Formula & System & Functional & Remark & Result \\
\hline
MgZnO$_{2}$ in space group Pmc2₁ doped to 2.6×10²¹ cm⁻³ with In on the Mg sublattice (12.5% of sites) & ordered alloy phase, periodic dopants in the neutral charge state, lattice vectors of the r2SCAN-relaxed undoped host & r2SCAN meta-GGA & the same calculation in HSE06 missed its lab check & optical effective mass change with SOC relative to the value without SOC (undoped host, rigid bands, equal electron count) 0.0 % \\
3C-SiC (F-43m) with S on 3.12% of the C sites (1.5×10²¹ cm⁻³) & periodic array of neutral dopants, at the undoped r2SCAN lattice & r2SCAN meta-GGA & the same calculation in HSE06 missed its lab check & optical effective mass change with SOC relative to the value without SOC (undoped host, rigid bands, equal electron count) 0.0 % \\
InAlP2 (P-4m2) with Zn on 12.5% of the In sites (1.4×10²¹ cm⁻³) & ordered alloy, periodic array of neutral dopants, at the undoped r2SCAN lattice & r2SCAN meta-GGA & the same calculation in HSE06 missed its lab check & effect of spin-orbit interaction on the optical effective mass m*$_{opt}$ (pure host, rigid bands, equal hole count) 4 % \\
2H-MoTe$_{2}$ (P63/mmc) substitutionally doped with vanadium to 2.6×10²⁰ cm⁻³ (2% of the molybdenum sites) & bulk layered structure, superlattice of neutral dopant atoms, dopant-free r2SCAN+rVV10 cell parameters & r2SCAN on r2SCAN+rVV10 geometries & the same calculation in HSE06 missed its lab check & effect of spin-orbit interaction on the optical effective mass m*$_{opt}$ (pure host, rigid bands, equal hole count) -10 % \\
SiGe (F-43m) with V on 3.12% of the Si sites (7.3×10²⁰ cm⁻³) & ordered alloy, periodic array of neutral dopants, at the undoped r2SCAN lattice & r2SCAN meta-GGA & the same calculation in HSE06 missed its lab check & effect of spin-orbit interaction on the optical effective mass m*$_{opt}$ (pure host, rigid bands, equal hole count) 8 % \\
HfS$_{2}$ (P-3m1) with 1.04% Cl substitution for S (3.1×10²⁰ cm⁻³) & bulk layered structure, superlattice of neutral dopant atoms, dopant-free r2SCAN+rVV10 cell parameters & r2SCAN on r2SCAN+rVV10 geometries & the same calculation in HSE06 missed its lab check & optical effective mass change with SOC relative to the value without SOC (undoped host, rigid bands, equal electron count) 0.0 % \\
GaP:C (F-43m, N_C = 3.9×10²⁰ cm⁻³, 1.56% of P sites) & neutral dopants in a periodic supercell, undoped r2SCAN lattice parameters & r2SCAN meta-GGA & the same calculation in HSE06 missed its lab check & effect of spin-orbit interaction on the optical effective mass m*$_{opt}$ (pure host, rigid bands, equal hole count) 7 % \\
ZnSe (F-43m) with a substitutional nitrogen concentration of 1.4×10²¹ cm⁻³ (6.25% of the selenium sublattice) & neutral dopants in a periodic supercell, undoped r2SCAN lattice parameters & r2SCAN meta-GGA & the same calculation in HSE06 missed its lab check & effect of spin-orbit interaction on the optical effective mass m*$_{opt}$ (pure host, rigid bands, equal hole count) 26 % \\
cubic BN (F-43m) with a 6.25% O fraction on the N sublattice (5.3×10²¹ cm⁻³) & neutral dopants in a periodic supercell, undoped r2SCAN lattice parameters & r2SCAN meta-GGA & the same calculation in HSE06 missed its lab check & optical effective mass change with SOC relative to the value without SOC (undoped host, rigid bands, equal electron count) 0.0 % \\
2H-WS2 (P63/mmc) with Sb on 1% of the S sites (3.7×10²⁰ cm⁻³) & bulk layered crystal, periodic array of neutral dopants, at the undoped r2SCAN+rVV10 lattice & r2SCAN on r2SCAN+rVV10 geometries & the same calculation in HSE06 missed its lab check & effect of spin-orbit interaction on the optical effective mass m*$_{opt}$ (pure host, rigid bands, equal hole count) 0.0 % \\
InSb:Cd (F-43m, N_Cd = 9.0×10²⁰ cm⁻³, 6.25% of In sites) & ordered neutral dopants, lattice constants fixed at pristine r2SCAN+rVV10 values & r2SCAN meta-GGA & the same calculation in HSE06 missed its lab check & effect of spin-orbit interaction on the optical effective mass m*$_{opt}$ (pure host, rigid bands, equal hole count) 28 % \\
HfS$_{2}$ (P-3m1) with 1.04% Br substitution for S (3.1×10²⁰ cm⁻³) & bulk layered structure, superlattice of neutral dopant atoms, dopant-free r2SCAN+rVV10 cell parameters & r2SCAN on r2SCAN+rVV10 geometries & the same calculation in HSE06 missed its lab check & optical effective mass change with SOC relative to the value without SOC (undoped host, rigid bands, equal electron count) 0.0 % \\
Zn2SnO4 (P4122) with W on 6.25% of the Sn sites (7.7×10²⁰ cm⁻³) & periodic array of neutral dopants, at the undoped r2SCAN lattice & r2SCAN meta-GGA & the same calculation in HSE06 missed its lab check; dopant states pin the Fermi level, so the carrier count is an estimate & optical effective mass change with SOC relative to the value without SOC (undoped host, rigid bands, equal electron count) 0.0 % \\
substitutionally Nb-doped MgZnO$_{2}$ (Pmc21), Nb_Zn on 3.12% of the Zn sites, 6.6×10²⁰ cm⁻³ & ordered alloy phase, periodic dopants in the neutral charge state, lattice vectors of the r2SCAN-relaxed undoped host & r2SCAN meta-GGA & the same calculation in HSE06 missed its lab check & optical effective mass change with SOC relative to the value without SOC (undoped host, rigid bands, equal electron count) 0.0 % \\
GaAlAs2 (P-4m2) with Si on 3.12% of the As sites (6.8×10²⁰ cm⁻³) & ordered alloy, periodic array of neutral dopants, at the undoped r2SCAN lattice & r2SCAN meta-GGA & the same calculation in HSE06 missed its lab check & effect of spin-orbit interaction on the optical effective mass m*$_{opt}$ (pure host, rigid bands, equal hole count) 23 % \\